DFT results

formula & symmetry & case & theory & bond length d of the most stretched Si–Si pair at a shear strain of 38.5% [Å] & bond length d of the most stretched Si–Si pair at a shear strain of 42% [Å] \\
\hline
Si (elemental silicon) & Fd-3m & periodically ordered alloy containing 1 C_Si per 32 Si lattice sites, neutral Si31C cell of symmetry I-43m, in shear on (111) along [11-2], other stresses relaxed & r²SCAN & 2.513 & 2.520 \\